wurtzite BeO (P63mc), F on O's site, net spin 0 μB at charge +1 and 1 μB at charge 0 | r²SCAN (remark: one charge is never the lowest (negative U); such energies were too low in their lab check) | vertical photoionization energy (electron release from charge 0) 3.86 eV | vertical emission energy if radiative (hole capture at charge 0) 4.70 eV
a single Co adatom on Cu(110) under 3% of biaxial tension | GGA-PBEsol (remark: the same calculation in r2SCAN+rVV10 missed its lab check on metal adatoms; the adatom is metastable, as it's lower once it enters or rearranges the surface) | adsorption energy from the free atom (negative if bound) -4.149 eV
amorphous phase of In-Ga-Zn-O with 4:1:1 cation stoichiometry, O atom (bonded to 3 In and 1 Zn; 3.33 Å from the defect) at an O vacancy (charge 0; the missing O was bonded to 2 In and 1 Ga; nearest metals Ga at 1.6 Å, In at 1.8 Å, In at 2.5 Å, In at 3.3 Å and In at 3.5 Å) | HSE06 on r2SCAN geometries (remark: such values missed their lab check; a learned potential made the glass; the sign means little, as η is near 1) | quadrupole coupling C_Q of ¹⁷O -2.45 MHz
amorphous In-Zn oxide (In:Zn = 1:2), O atom (bonded to 1 In and 3 Zn; 3.00 Å from the defect) at an O vacancy (charge +2; the missing O was bonded to 4 Zn; nearest metals Zn at 2.0 Å, Zn at 2.4 Å, Zn at 2.8 Å, Zn at 2.8 Å and Zn at 3.1 Å) | r²SCAN (remark: such values missed their lab check; a learned potential made the glass; includes a lasting rearrangement of the glass) | quadrupole coupling C_Q of ¹⁷O 2.28 MHz | field-gradient asymmetry η 0.73
O dangling bond (backed by two Al) with F in place of the O near the interface of amorphous Al2O3 on monolayer MoS2, 1.7 Å into the amorphous Al2O3 from interface 1 | HISS (remark: one site in one model; not checked against measurements) | passivation reaction energy (negative if exothermic) exchanging atoms with F2 molecules and O2 molecules (Fermi level at mid-gap of monolayer MoS2) -2.95 eV
m-HfO2, S-vacancy pair (S_O–V_O), on the O site with 3 Hf neighbours at a mean 2.08 Å and the O site with 3 Hf neighbours at a mean 2.08 Å, net spin 0 μB at charge 0 and 1 μB at charge -1, in a metastable form at charge 0 | r²SCAN (remark: one charge is never the lowest (negative U); this method missed its lab check) | transition level above valence band (0/-1) 4.51 eV | transition level below conduction band (0/-1) 0.08 eV
Si (Fd-3m), Pt_i at the undissociated 60° dislocation core, Burgers vector 1/2⟨110⟩, line along ⟨110⟩, glide plane (111), core structure: glide set, with a 5/7 ring and its core atoms paired along the line, one defect per 15.4 Å of line | r²SCAN (remark: this method missed its lab check; the clean dislocation would itself be charged) | binding energy to the dislocation (positive if they attract, charge 0) 1.46 eV
TiN(100) surface, no adsorbates or surface termination groups, reaction SiH2Cl2 → SiH2Cl* + Cl* (dissociative adsorption), 1.16 nm² cell | r2SCAN+rVV10 (remark: this method missed its lab check on barriers; its electronic state is in doubt) | activation barrier (from the adsorbed state) 0.36 eV | transition-state energy (relative to the separated reactants) -1.44 eV | reverse barrier 0.22 eV